hexafluoroacetylacetone (enol) adsorbed on Ru(0001), with a full layer of H in fcc hollows (molecular adsorption, coverage 0.99 nm⁻²) was studied in r²SCAN+rVV10, where its net Bader charge of the adsorbate equals -0.06 e and its adsorbate-induced work function change equals -0.01 eV.
MoNF2 adsorbed on Mo/N-terminated β-Mo2N(001) was studied in rev-vdW-DF2, where its net Bader charge of the adsorbate equals -1.04 e, its ΔΦ<sub>ads</sub> at an area of 1.08 nm² per adsorbate equals 0.18 eV and its highest harmonic vibrational frequency of the adsorbate equals 862 cm⁻¹.
SiMe3(NMe2) adsorbed on Si(100)-(2×1), with one Cl on each dimer atom (molecular adsorption, coverage 0.85 nm⁻²) was studied in r²SCAN+rVV10, where its net Bader charge of the adsorbate equals 0.04 e and its ΔE<sub>vac</sub> on adsorption equals -0.18 eV.
Al(CH3)2 adsorbed on Mo(111) was studied in rev-vdW-DF2, where its net Bader charge of the adsorbate equals 0.03 e, its ΔΦ<sub>ads</sub> at an area of 1.2 nm² per adsorbate equals -0.38 eV and its highest harmonic vibrational frequency of the adsorbate equals 2964 cm⁻¹.
HNEtMe adsorbed on α-cristobalite SiO2(101) with 4.9 single silanols per nm² (molecular adsorption, coverage 0.61 nm⁻²) was studied in r²SCAN+rVV10 (remark: at best metastable, as a reacted form is lower in r2SCAN+rVV10), where its net Bader charge of the adsorbate equals 0.14 e and its ΔE<sub>vac</sub> on adsorption equals -0.50 eV.
Within r²SCAN+rVV10, P(OMe)3 adsorbed on bare Cu(111) (molecular adsorption, coverage 1.14 nm⁻²) is found to have a net Bader charge of the adsorbate of 0.09 e and an adsorbate-induced work function change of -1.52 eV.
Within r²SCAN+rVV10, CoCp2 adsorbed on bare monoclinic ZrO2(-111) (coverage 0.75 per nm², intact) is found to have a net Bader charge of the adsorbate of 0.07 e, a ΔE<sub>vac</sub> on adsorption of -0.68 eV and an absolute Hirshfeld spin moment of the adsorbate of 0.95 μB.
Within rev-vdW-DF2, TiH(N(CH3)2)2Cl adsorbed on Al-terminated Al3Ti(110) is found to have a net Bader charge of the adsorbate of -1.66 e, a ΔΦ<sub>ads</sub> at an area of 1.4 nm² per adsorbate of -0.52 eV and a highest harmonic vibrational frequency of the adsorbate of 3023 cm⁻¹.